We ran r²SCAN+U on lutetium nickelate perovskite [P2<sub>1</sub>/c, #14] and found that its shear elastic modulus is 91.9 GPa, its elastic modulus (E) is 239 GPa, its Poisson's coefficient ν is 0.30, its ρ is 9.10 g/cm3, its bulk modulus of elasticity is 201 GPa and its universal elastic anisotropy (A<sub>U</sub>) is 0.14.

We ran r²SCAN+U on CuMg<sub>14</sub>FeO<sub>16</sub> [Pmmm, #47] and found that its shear elastic modulus is 112 GPa, its elastic modulus (E) is 275 GPa, its Poisson's coefficient ν is 0.23, its ρ is 3.97 g/cm3, its bulk modulus of elasticity is 167 GPa and its universal elastic anisotropy (A<sub>U</sub>) is 0.46.